DFT results

| Crystal | Space group | Case | Theory | Remark | Result | experimental value |
|---|---|---|---|---|---|---|
| MoZrN₂ | P6̄m2 | ε_biax = -1.5% in the (0001) plane | PET-MAD-S 1.6 (machine-learned potential) | - | volume 10.8 A^3/atom | - |
| Al₂SeS | - | 2D form | r2SCAN | - | valence band maximum below the vacuum level 6.18 eV | - |
| Zn₄GeSiO₈ | I4̄ | ε_[001] = -0.75%, uniaxial | PBEsol | doubtful | direction-averaged hole mass m_h (harmonic mean) 2.799 m_0 | - |
| Sn₂Au₂PdSb | P4̄m2 | - | LDA | - | volume 22.2 A^3/atom | - |
| NbZr₂N₃ | Immm | - | MACE-MPA-0 (machine-learned potential) | - | enthalpy of formation -1.49 eV per atom | - |
| Hg₂STe | R3m | - | PBEsol | - | wavenumber of the lowest-lying optical phonon at the Brillouin zone centre (negative if imaginary) 19.31 cm-1 | - |
| fluorite calcium fluoride | - | ε_biax = +2% in the (001) plane | SevenNet-0+D3(BJ) (machine-learned potential) | - | wavenumber of the lowest-lying optical phonon at the Brillouin zone centre (negative if imaginary) 196.3 cm-1 | - |
| NbAg₃Se₄ | P4̄2m | - | PET-OMAD-S (machine-learned potential) | - | volume 24.7 A^3/atom | - |
| NbMoCN | R3m | at a pressure of 6 GPa | PBE | - | lattice constant a 3.118 angstrom; unit cell dimension c 15.20 angstrom; crystal density 8.366 g/cm3; avg. NN distance r_NN 2.135 angstrom; shortest Nb–neighbor distance in the first coordination shell 2.182 angstrom; longest Nb–X distance (X = first-shell neighbor) 2.201 angstrom | - |
| Al₄NbMo | P2 | at a pressure of 2.5 GPa | PBE | - | density of electronic states g(E) within roughly 0.4 eV on either side of the Fermi level 0.758 states/eV per atom | - |
| PdTiSi₂ | Pmc2₁ | ε_[001] = -1.2%, uniaxial | PBEsol | - | lattice constant a 3.749 angstrom; cell parameter along the b axis 4.769 angstrom; unit cell dimension c 6.445 angstrom; crystal density 6.064 g/cm3; avg. NN distance r_NN 2.442 angstrom; shortest Ti–neighbor distance in the first coordination shell 2.447 angstrom | - |
| Hf₂BiKO₆ | Amm2 | ε_biax = -0.75% in the (100) plane | PBEsol | - | volume 13.8 A^3/atom | - |
| Cr₂Li₄O₅ | Fddd | - | PBE+U | - | net spin moment 0.00 μ_B/atom | - |
| V₇Ta₃Si₆ | P6̄2m | - | SCAN | - | density of electronic states g(E) within roughly 0.4 eV on either side of the Fermi level 0.652 states/eV per atom | - |
| CaFCl | P4/nmm | ε_biax = -0.75% in the (001) plane | optB88-vdW | - | theoretical energy band gap 5.78 eV | - |
| NbLaPb₂O₆ | P4/mmm | - | MACE-MPA-0 (machine-learned potential) | - | enthalpy of formation -2.05 eV per atom | - |
| cubic BTO | Pm3̄m | - | LDA | doubtful: the differences between the cells may be largely numerical noise or rounding | direction-averaged hole mass m_h (harmonic mean) 1.076 m_0 | - |
| half-Heusler SnAuSc | F4̄3m | ε_[001] = -1.5%, uniaxial | CHGNet 0.3.0+D3(BJ) (machine-learned potential) | - | wavenumber of the lowest-lying optical phonon at the Brillouin zone centre (negative if imaginary) 101.5 cm-1 | - |
| InScN₂ | R3̄m | - | SevenNet-l3i5 (machine-learned potential) | without LO-TO splitting | highest optical phonon frequency at Γ 561 cm-1 | - |
| LuYAl2O6 | Imm2 | on the lattice of LaYAl2O6 | r2SCAN | - | theoretical min. direct gap 4.931 eV | - |
| anatase hafnia | - | ε_biax = +1% in the (001) plane | r2SCAN | - | conduction-band effective mass 0.60 m_0 | - |
| cubic LaAlO3 | Pm-3m | - | PBEsol | - | lattice constant a 3.771 angstrom; crystal density 6.622 g/cm3; avg. NN distance r_NN 2.042 angstrom; shortest O–neighbor distance in the first coordination shell 1.886 angstrom; longest O–X distance (X = first-shell neighbor) 1.886 angstrom | a = 3.79 Å (E2_1 (perovskite type)); LaAlO3 (pseudocubic perovskite, R-3c): density 6.51 g/cm³ (single crystal, 298 K) |
| Cu₂Ag₂Co | R3m | +1.5% equibiaxial strain in (0001), other strain components zero | MACE-MPA-0 (machine-learned potential) | - | strain energy E_s 5.624 meV atom⁻¹; average in-plane normal stress (+ tensile, − compressive) 3.961 GPa | - |
| silicon carbide (SiC) | P3m1 | ε_biax = -1.5% in the (0001) plane | PBE | - | wavenumber of the lowest-lying optical phonon at the Brillouin zone centre (negative if imaginary) 164.3 cm-1; mean high-frequency relative permittivity 7.023 | unstrained SiC (α): electronic permittivity 6.7 (from n squared) |
| Sr2HfTiO6 | Pmm2 | +1.5% uniaxial strain along [100] | PBEsol | - | strain energy E_s 2.400 meV atom⁻¹; tension-positive uniaxial stress 4.158 GPa | - |
| WV | Cmmm | - | r2SCAN | without LO-TO splitting | highest optical phonon frequency at Γ 276 cm-1 | - |
| SbVBr₈ | P2 | ε_biax = -4.5% in the (010) plane | PBE+D3(BJ) | - | longest V–X distance (X = first-shell neighbor) 2.610 angstrom; perpendicular strain ε_⊥ along the (010) normal 4.259 % | - |
| hexagonal cadmium selenide | - | uniaxial [0001] strain of +3%, laterally clamped | PBE+D3 | - | theoretical min. direct gap 0.498 eV | unstrained CdSe (P63mc): band gap 1.7 eV (bulk) |
| Al₂GaInN₄ | P4̄2m | - | PBE+D3(BJ) | - | mean high-frequency relative permittivity 5.615; direction-averaged n(0) 2.370 | - |
| TaScSr₂O₆ | C2/c | ε_biax = +1% in the (001) plane | PBEsol | without LO-TO splitting | highest optical phonon frequency at Γ 816 cm-1 | - |
| MoWTe₄ | P6̄m2 | at a pressure of 1 GPa | rev-vdW-DF2 | - | relative change in volume ΔV/V_0 -2.549 % | - |
| AlIn₃B₂N₆ | Cm | at a pressure of 2.5 GPa | AM05 | - | theoretical energy band gap 0.78 eV | - |